First-principles data

1. Cu2C3S3 (P-1), Sn substituting for S (site 2 of 3), 1 in 12: DFT (PBEsol) density of states within about 0.4 eV of the Fermi level 0.240 states/eV per atom
2. wolframite-type MgWO4 (P2/c), Co substituting for Mg, 1 in 8: DFT (PBEsol) substitution energy 4.8 eV
3. Zn3SSe2 (I-4m2), (100) surface, 7.8 Å film: HLE16 calculated smallest direct gap 3.207 eV
4. delta-AuSn (P6_3/mmc), Mo substituting for Sn, 1 in 16: DFT (r2SCAN) density of states within about 0.4 eV of the Fermi level 0.361 states/eV per atom, spin polarisation near the Fermi level 7.94 %, net spin moment of the cell 3.941 μB, largest spin moment on one atom 3.059 μB
5. Ba4SiGe (R-3m), (11-20) surface, 13.9 Å film: DFT (r2SCAN) mean distance to the nearest neighbour 3.377 Å, distance between the film's outermost nuclei 11.26 Å, shortest distance between two atoms 3.307 Å
6. Pb2Sn2S2TeSe (C2/m): hybrid DFT (HSE06) (remark: doubtful: it includes the strain energy of another functional's geometry) energy of mixing from PbSnSSe and PbSnSTe in the R-3m structure 7.037 meV/atom
7. Hf3TiV2Ta4C10 (Pm): hybrid DFT (HSE06) formation energy -0.8 eV per atom
8. BaSrGe2 (Pmc2_1): DFT (PBEsol) formation energy -0.6 eV per atom